Calculated properties

Compound; System; Functional; Remark; Initial-state O 1s binding-energy shift (relative to its element's mean in the defect-free film) [eV]; Initial-state O 1s binding-energy shift (relative to the same atom without the defect) [eV]
amorphous 2:1:2 indium-gallium-zinc oxide; "O atom (bonded to 2 In and 2 Zn; 3.73 Å from the defect) at interstitial H (charge +1; as a hydroxyl; nearest metals In at 2.5 Å, In at 2.7 Å, In at 2.8 Å, Zn at 2.8 Å and In at 2.9 Å)"; r2SCAN meta-GGA; "not checked against measurements; a learned potential made the glass; includes a lasting rearrangement of the glass; without the cell's charged background, about 0.2 eV higher per unit of positive charge; with the core hole its sign may differ"; 0.25; 0.10